Task: estimate the SevenNet-0 (machine-learned potential) result for Ba2SrF6 in Immm.
Answer: ΔHf -3.9 eV/atom

Task: estimate the SCAN result for RaCd2Bi2 in P-3m1.
Answer: atomic volume 35 Å3/atom

Task: estimate the HSEsol result for cubic CaYCuAl in F-43m (on the lattice of CaYCuGa).
Answer: average DOS within approximately ±0.2 eV of the Fermi level 0.466 states/eV per atom and average vF 5.835 10⁵ m/s

Q: What does r2SCAN give for ZrPtNiZn in I-4m2?
A: The average DOS within approximately ±0.2 eV of the Fermi level is 0.596 states/eV per atom and the average vF is 4.802 10⁵ m/s.

Task: estimate the rev-vdW-DF2 result for SnCd3SSe3 in R3m (at 1.5 GPa).
Answer: average DOS within approximately ±0.2 eV of the Fermi level 0.123 states/eV per atom

Q: What does HSEsol+SOC give for tetragonal NbMo3 in P42/mmc?
A: The atomic volume is 16 Å3/atom.

Task: estimate the r2SCAN result for orthorhombic HfWVN3 in Imm2.
Answer: average DOS within approximately ±0.2 eV of the Fermi level 0.435 states/eV per atom

Q: What does MACE-MPA-0 (machine-learned potential) give for Na3Au2Br in P4/mmm?
A: The bulk elastic modulus is 23 GPa.